## AlN(101̄0) passivated with one NH₂ group on every outermost Al and one H atom on every outermost N, band of the symmetric Hf-N stretch of NH2 bonded to Hf (one mode per cell) at the reacting site after the step N-H* + N-Hf(NH2)3* → (N)2Hf(NH2)2* + NH3 (earlier: HfCl4 binds at N-H and loses Cl as HCl, then NH3 replaces the grafted group's Cl with NH2, releasing HCl (three times)), computational cell 0.9 nm² in area
DFT-PBEsol results
remark: not checked against measurements; the product may have lower forms; less sure, as it couples to atoms that were held; rough, from few k-points
infrared intensity (per cell, summed over both in-plane directions): 250 km/mol

## α-cristobalite SiO₂(101) surface with 4.9 single silanol groups per nm², band of the antisymmetric C-H stretch of CH2 bonded to C and O (the lower in wavenumber of 2 such; one mode per cell) at the reacting site after the step O-HfCl3* + glycol → O-HfCl2(OCH2CH2OH)* + HCl (earlier: HfCl4 binds at O-H and loses Cl as HCl), computational cell 1.6 nm² in area
rev-vdW-DF2 results
remark: not checked against measurements; the product may have lower forms
infrared intensity (per cell, field normal to the surface): 7.8 km/mol

## clean adatom-bearing Si(111)-2×2, band of the Si-H stretch of SiH bonded to two Cl and Si (one mode per cell) at the reacting site after the step SiH2Cl2(g) → SiHCl2* + H* (at an adatom and the nearest rest atom (bare Si and bare Si)), computational cell 1.5 nm² in area
r2SCAN+rVV10 results
remark: not checked against measurements; the product may have lower forms
infrared intensity (per cell, field normal to the surface): 24 km/mol

## bare W(110), band of the W-O stretch of O bonded to Mo and W (mixed with the Mo-O stretch of O bonded to Mo and W; one mode per cell) at the reacting site after the step MoOCl4 → MoOCl3* + Cl*, 1.1 nm² cell
r2SCAN+rVV10 results
remark: not checked against measurements; the product may have lower forms
infrared intensity (per cell, field normal to the surface): 8.5 km/mol

## bare Ag(111), band of the antisymmetric N-C stretch of CH3 bonded to N (mixed with the rock of CH3 bonded to N; one mode per cell) at the reacting site after the step SiMe3(NMe2) → SiMe3* + NMe2*, 1.2 nm² cell
DFT-PBEsol results
remark: not checked against measurements; the product may have lower forms
infrared intensity (per cell, field normal to the surface): 0.0 km/mol

## Si₀.₅Ge₀.₅(100), dimers OH-terminated on Si and H-terminated on Ge, alternating sides along the row, band of the umbrella of CH3 bonded to Si (3 modes per cell) at the reacting site after the step O-H* + SiMe3(NMe2) → O-SiMe3* + HNMe2, computational cell 1.2 nm² in area
DFT-PBEsol results
remark: not checked against measurements; one random arrangement of the alloy; the product may have lower forms
infrared intensity (per cell, field normal to the surface): 35 km/mol

## hydroxyl-terminated α-Al₂O₃(0001) (15.3 μ-OH/nm²), band of the antisymmetric Al-C stretch of CH3 bonded to Al (one mode per cell) at the reacting site after the step O-SiMe3* + AlMe3 → O-AlMe2* + SiMe4 (earlier: SiMe3(NMe2) binds at O-H and loses NMe2 as HNMe2), computational cell 1.4 nm² in area
DFT-PBEsol results
remark: not checked against measurements; the product may have lower forms; less sure, as it couples to atoms that were held
infrared intensity (per cell, field normal to the surface): 1.5 km/mol

## H-passivated Ge(100)-2×1 surface made up of H–Ge–Ge–H dimers, band of the antisymmetric Hf-N stretch of N bonded to two C and Hf (mixed with the N-C stretch of CH2 bonded to C and N; one mode per cell) at the reacting site after the step Ge-H* + Hf(NEtMe)4 → Ge-Hf(NEtMe)3* + HNEtMe, computational cell 1.3 nm² in area
r2SCAN+rVV10 results
remark: not checked against measurements; the product may have lower forms
infrared intensity (per cell, field normal to the surface): 0.3 km/mol

## hydroxylated (1̄11) surface of monoclinic ZrO₂ with 4.5 bridging OH groups per nm², band of the bend of OH bonded to Hf and two Zr (the lower in wavenumber of 2 such; one mode per cell) at the reacting site after the step O-HfCl3* + H2O → O-HfCl2(OH)* + HCl (earlier: HfCl4 binds at O-H and loses Cl as HCl), computational cell 1.3 nm² in area
r2SCAN+rVV10 results
remark: not checked against measurements; the product may have lower forms
infrared intensity (per cell, field normal to the surface): 23 km/mol

## clean Si0.25Ge0.75(001)-2×1, band of the antisymmetric P-H stretch of PH2 bonded to Si (one mode per cell) at the reacting site after the step PH3(g) → PH2* + H* (at the two atoms of one dimer (bare Si and bare Si)), 2.5 nm² cell
DFT-PBEsol results
remark: not checked against measurements; the product may have lower forms
infrared intensity (per cell, field normal to the surface): 1.0 km/mol

## bare Al(111) surface, band of the symmetric Al-O stretch of O bonded to three Al (mixed with the motion of the slab's own bonds; one mode per cell) at the reacting site after the step MoO2Cl2 → MoOCl2* + O*, computational cell 1.1 nm² in area
rev-vdW-DF2 results
remark: not checked against measurements; the product may have lower forms
infrared intensity (per cell, field normal to the surface): 1.8 km/mol

## bare Ru(0001), band of the Ta-Cl stretch of Cl bonded to Ta (one mode per cell) at the reacting site after the step TaCl5 → TaCl4* + Cl*, 1.0 nm² cell
DFT-PBEsol results
remark: not checked against measurements; the product may have lower forms
infrared intensity (per cell, field normal to the surface): 18 km/mol

## a-InGaZnO₄ with 6.9 surface OH sites per nm², band of the bend of OH bonded to Al and In (the lower in wavenumber of 2 such; 2 modes per cell) at the reacting site after the step O-H* + AlMe3 → O-AlMe2* + CH4, computational cell 1.2 nm² in area
r2SCAN+rVV10 results
remark: not checked against measurements; one small patch, and a learned potential made the glass; the product may have lower forms; less sure, as it couples to atoms that were held
infrared intensity (per cell, field normal to the surface): 3.3 km/mol

## bare Mo(110) surface, band of the symmetric Mo-C stretch of CH3 bonded to three Mo (mixed with the rock of CH3 bonded to three Mo; one mode per cell) at the reacting site after the step GaMe3 → GaMe2* + Me*, computational cell 1.1 nm² in area
DFT-PBEsol results
remark: not checked against measurements; the product may have lower forms
infrared intensity (per cell, field normal to the surface): 0.0 km/mol

## β-Si3N4(0001) with 6.0 NH2 and 6.0 NH per nm², band of the wag of NH2 bonded to Hf and Si (the 2nd highest in wavenumber of 3 such; one mode per cell) at the reacting site before the step N-HfCl3* + N2H4 → N-HfCl2(NHNH2)* + HCl (earlier: HfCl4 binds at N-H and loses Cl as HCl), 1.5 nm² cell
r2SCAN+rVV10 results
remark: not checked against measurements
infrared intensity (per cell, field normal to the surface): 33 km/mol

## hydroxylated monoclinic HfO₂(1̄11) with terminal and bridging OH densities of 2.3 and 2.3 nm⁻² respectively, band of the skeletal bend at C bonded to two C and N (mixed with the bend of CH bonded to two C; the highest in wavenumber of 3 such; one mode per cell) at the reacting site after the step OH* + aniline → NHPh* + H2O, computational cell 1.3 nm² in area
r2SCAN+rVV10 results
remark: not checked against measurements; the product may have lower forms
infrared intensity (per cell, field normal to the surface): 28 km/mol